DFT results

crystal  case  functional  remark  result
Pmn21-HfO2 (polar orthorhombic) as a freestanding (010) slab 6 cation layers thick  indices for (a, b, c) = (3.4, 5.1, 3.8) Å, 1 H2O(ads) per 26 Å² on each side  r2SCAN+rVV10  not checked against measurements; sensitive to the arrangement of H  magnitude of the difference between its faces' vacuum levels 0.01 eV; change in ionisation energy from the bare film (from the bulk band edge, mean of both faces) -1.67 eV
(-201)-cut slab of θ-Al2O3 (C2/m) with 6 cationic layers and vacuum on both sides  planes indexed in a 11.8 × 2.9 × 5.6 Å lattice, (2×1) surface mesh, loading of 2 H2O/41 Å² on each face  LDA on r2SCAN+rVV10 geometries  not checked against measurements; sensitive to the arrangement of H  magnitude of the difference between its faces' vacuum levels 0.01 eV
a free-standing (011) film of 8 cation layers cut from monoclinic (P21/c) Hf0.5Zr0.5O2  Hf and Zr in alternate planes, with 1 HCl taken up on each face per 38 Å² cell  PBEsol on r2SCAN+rVV10 geometries  not checked against measurements; sensitive to the arrangement of H  magnitude of the difference between its faces' vacuum levels 0.08 eV